Computed values

r²SCAN gives Ga2GeO5 [Pnnm] a median optical transition energy of 10.83 eV.
GGA-PBEsol gives ordered LiCl0.75Br0.25 [Pm-3m] a median optical transition energy of 9.507 eV.
HSE predicts that BaBrN3 [P21/m] has a median optical transition energy of 8.883 eV.
mBJ gives BeS [P42/mnm] a median optical transition energy of 8.521 eV.
HSE gives Li2S3Si [Imm2] a median optical transition energy of 8.011 eV.
HSE06+BSE predicts that AsRhS [P213] has a median optical transition energy of 3.688 eV.
mBJ predicts that ordered Zn0.2Cd0.8S [I-4] has a median optical transition energy of 7.282 eV.
r²SCAN gives Al3Ga2InN6 [P1] a median optical transition energy of 8.159 eV and an energy of mixing ΔE_mix (reference states: GaAl2N3 and GaIn2N3, both in space group Cc) of 25.41 meV per atom.
rev-vdW-DF2 gives CaMoO5Pb [Imm2] a median optical transition energy of 6.208 eV and an energy of mixing ΔE_mix (reference states: Pb2MoO5 and Ca2MoO5, both in space group I4mm) of -2.154 meV per atom.
GGA-PBEsol predicts that Cu2SSeSr2Te4Y2 [Amm2] has a median optical transition energy of 3.753 eV and an energy of mixing ΔE_mix (reference states: SrYCuSeTe2 and SrYCuSTe2, both in space group Cmcm) of 0.653 meV per atom.
r²SCAN gives T-YTaO4 [I41/a] a median optical transition energy of 9.259 eV.
mBJ predicts that O4Sn3 [Pbam] has a median optical transition energy of 5.944 eV.
HSE gives YGa3Al2N6 [P2] a median optical transition energy of 8.338 eV.
HSE gives Al6AsN5 [P31m] a median optical transition energy of 8.191 eV.
HSE gives CaMgMo2O12Te2 [P-4] a median optical transition energy of 8.388 eV.
HSE predicts that FMg2N [Fd-3m] has a median optical transition energy of 9.628 eV.
r2SCAN+rVV10 predicts that As3Fe2Ge5P5Si3 [P1] has a median optical transition energy of 3.715 eV.
HSE predicts that GeN4Y2Zn [Fmm2] has a median optical transition energy of 6.908 eV.
HSE06+D3(BJ) predicts that VSeSH [Pm] has a median optical transition energy of 4.250 eV.
HSE06+BSE gives ordered Sn0.25Si0.75 [P1] a median optical transition energy of 2.716 eV.
LAK predicts that C3Ga4 [C2/m] has a median optical transition energy of 5.530 eV.
HSE06+BSE predicts that Al2K2SSe3 [P1] has a median optical transition energy of 6.232 eV.
GGA-PBEsol predicts that AuCuO4Rb10Te2 [I4/mmm] has a median optical transition energy of 5.317 eV and an energy of mixing ΔE_mix (reference states: Rb5CuO2Te and Rb5AuO2Te, both in space group P4/mmm) of 0.621 meV per atom.
DSH gives In4Hf3O12 [P1] a median optical transition energy of 11.21 eV.